DFT results

Formula	System	Functional	Remark	min. In-P bond distance [Å]	Length of the longest indium–phosphorus bond [Å]	Surface–adsorbate In–Cl bond length [Å]
clean InP(110) surface	surface In atom (bonded to 3 P, and to Cl of the adsorbate; 0.3 Å below the adsorbate-free surface's top heavy atom) beside reacted SiCl4 (split into Cl3Si (on P) and Cl (on In)), 0.68 nm⁻² coverage	r²SCAN+rVV10	other products may be lower	2.51	2.68	2.38